[HSE06] 4H-SiC, palladium-for-silicon substitution, 4H polytype, charge +1, spin 1/2, on the hexagonal site of Si, about C3v symmetry: spin population summed over all C atoms = 0.64 electrons, spin population summed over all Pd atoms = 0.26 electrons, spin population summed over all Si atoms = 0.10 electrons